First-principles data

We ran HSE06 on cubic RbTlTe (F-43m, No. 216) and found that its computed E<sub>g</sub> (direct) is 2.14 eV. When GdY3S6 (R3) is calculated with PBE, the computed E<sub>g</sub> (direct) is 1.92 eV. When UO2 (Fm-3m) is measured, the band gap is 2.3 eV. When cubic UO<sub>2</sub> (Fm-3m, No. 225) is calculated with HSE06, the computed E<sub>g</sub> (direct) is 2.43 eV. We ran r²SCAN on CsRbKP (P-3m1) and found that its computed E<sub>g</sub> (direct) is 0.62 eV. When MnSiP2 (I-42d) is calculated with PBE, the computed E<sub>g</sub> (direct) is 0.70 eV. When LiSrBi (P63/mmc) is calculated with HSE06, the computed E<sub>g</sub> (direct) is 1.18 eV. When CsLiSn2S5 (P1) is calculated with HSE06, the computed E<sub>g</sub> (direct) is 2.49 eV. In experiments on KAl(SO4)2 (P321), the density is 2.75 g/cm³. When KAl(SO4)2 (R-3) is calculated with HSE06, the computed E<sub>g</sub> (direct) is 8.00 eV, the crystallographic density D<sub>x</sub> is 2.69 g cm⁻³ and the energy above the lowest-energy combination of other phases is -31 meV atom⁻¹.